We ran SevenNet-l3i5 (machine-learned potential) on Heusler TiCo2Ga (+1.5% biaxial strain in the (001) plane) and found that its energy relative to the unstrained cell is 1.141 meV/atom and its mean in-plane stress, positive in tension is 1.123 GPa.

We ran MACE-MPA-0 (machine-learned potential) on SrCaZrPbO6 (R3, #146) (-0.8% uniaxial strain along [1-100]) and found that its energy relative to the unstrained cell is 0.456 meV/atom and its uniaxial stress, positive in tension is -1.249 GPa.

When Rh2Ni2Mg3In (Fmmm, #69) (-1.5% biaxial strain in the (100) plane) is calculated with PET-MAD-S 1.6 (machine-learned potential), the energy relative to the unstrained cell is 3.447 meV/atom and the mean in-plane stress, positive in tension is -2.496 GPa.

When BiSbSeTe2 (P2/m) (+0.75% uniaxial strain along [010]) is calculated with r2SCAN+rVV10, the energy relative to the unstrained cell is 0.347 meV/atom and the uniaxial stress, positive in tension is 0.457 GPa.

We ran r2SCAN+rVV10 on Pb5SnTe6 (C2/m, #12) (+2.25% biaxial strain in the (100) plane) and found that its energy relative to the unstrained cell is 6.604 meV/atom and its mean in-plane stress, positive in tension is 1.362 GPa.

When La3CuSnSe7 (P63, #173) (-1.2% biaxial strain in the (0001) plane) is calculated with r²SCAN, the energy relative to the unstrained cell is 1.319 meV/atom and the mean in-plane stress, positive in tension is -0.641 GPa.

When TaRuAs (F-43m, #216) (+3% biaxial strain in the (111) plane, other dimensions held) is calculated with SCAN, the energy relative to the unstrained cell is 44.91 meV/atom and the mean in-plane stress, positive in tension is 13.06 GPa.

We ran SevenNet-l3i5 (machine-learned potential) on TaNbAsP (Pmm2, #25) (-3% biaxial strain in the (001) plane, other dimensions held) and found that its energy relative to the unstrained cell is 48.12 meV/atom and its mean in-plane stress, positive in tension is -15.88 GPa.

When MgTiIrGa (F-43m, #216) (+2% uniaxial strain along [111], other dimensions held) is calculated with SevenNet-l3i5 (machine-learned potential), the energy relative to the unstrained cell is 4.726 meV/atom and the uniaxial stress, positive in tension is 4.896 GPa.

We ran r2SCAN+SOC on Ca2BiBr (R-3m, #166) (+1% uniaxial strain along [0001]) and found that its energy relative to the unstrained cell is 0.293 meV/atom and its uniaxial stress, positive in tension is 0.287 GPa.

We ran GGA-PBEsol on Li2CaMgBr4Cl2 (P1) (+2% uniaxial strain along [010], other dimensions held) and found that its energy relative to the unstrained cell is 1.346 meV/atom and its uniaxial stress, positive in tension is 0.885 GPa.

When Sc3GeSe2 (Immm, #71) (-3% uniaxial strain along [100]) is calculated with MACE-MPA-0 (machine-learned potential), the energy relative to the unstrained cell is 6.085 meV/atom and the uniaxial stress, positive in tension is -3.150 GPa.